DFT results

Ba₃Sc₂Cu₂O₅S₂ [I4/mmm], -2.25% uniaxial strain along [001] / DFT-PBEsol (remark: without LO-TO splitting) / maximum zone-center phonon frequency (no LO-TO splitting) 724 cm⁻¹
AuBiTe2 [R-3m] / rev-vdW-DF2 (remark: without LO-TO splitting) / maximum zone-center phonon frequency (no LO-TO splitting) 118 cm⁻¹